Calculated properties

rev-vdW-DF2//r2SCAN+rVV10 run on aminated monoclinic HfO2(001), with 3.8 bridging NH2 and 3.8 bridging OH per nm², etch step *Hf + *OH + HF(g) + H2O(g) → *Hf-F + H2O(g) + H2O(g) (HF turning OH into H2O, with H2O as the proton's relay), 1.06 nm² cell (remark: not checked against measurements; a barrierless path may exist; a higher saddle may lie on the way; other bonds change too; the path doesn't form the gaseous product; the surface is metastable, as it has a lower form) finished: overall energy barrier, desorption included (largest energy rise from any state to any later state) = 1.39 eV